Sc4AsS4 in C2/m
functional: TPSS
remark: doubtful: it includes the strain energy of another functional's geometry
formation energy: -1.92 eV per atom

orthorhombic NiPt4Co5 in Pmmm
functional: EAM (force field)
volume: 12.5 Å³ per atom

orthorhombic Mn2ScB6 in Immm
functional: r2SCAN meta-GGA
density: 4.686 g/cm³
mean distance to the nearest neighbour: 1.887 Å
lattice constant a: 3.036 Å
lattice constant b: 6.236 Å
lattice constant c: 8.224 Å
mean distance from the Sc site to its 26 nearest neighbours: 2.951 Å

tetragonal AgRbC2 in P42/mmc, using the CsAgC2 cell parameters
functional: HSE12s
computed band gap: 3.93 eV

hexagonal NiCu3 in P63/mmc
functional: MACE-MPA-0 (machine-learned potential)
formation energy: 0.02 eV per atom

orthorhombic AlGaPAs in Pmm2
functional: HSE06 hybrid DFT
volume: 21.6 Å³ per atom

monoclinic NiMg2SrF8 in P2/m, parallel magnetic moments
functional: rVV10+U
net magnetic moment: 0.17 μB per atom

monoclinic Ga2As2Se3Te3 in P2/m
functional: r2SCAN meta-GGA
remark: doubtful: it includes the strain energy of another functional's geometry
formation energy: -0.16 eV per atom